Task: estimate the HSE06 result for a Ge(Ta) center (next to 3 N and 3 O) in gamma-TaNO (1 of 12 replaced).
Answer: substitutional energy 6.4 eV

Task: estimate the r2SCAN+SOC result for rhombohedral Sb₃Te₂ [R-3m].
Answer: N(E) within ~0.2 eV of EF 0.536 states/eV per atom

Q: What does PBEsol give for a Zr(Ta) center in hexagonal TaC [P6₃/mmc] (1 of 18 replaced)?
A: The substitutional energy is -0.1 eV.

Task: estimate the PBEsol result for the (110) surface of IrNiSi [F-43m] (11.5 Å film).
Answer: E_vac − EF 5.1 eV